First-principles data

| compound | space group | system | functional | result |
|---|---|---|---|---|
| TaMoN | P4/nmm, #129 | Ta 4f7/2 core electrons | HSE06 | EB referred to the Fermi level 23.74 eV |
| HfFeRuSi | F-43m, #216 | - | r²SCAN | mean ε∞ 25.26 |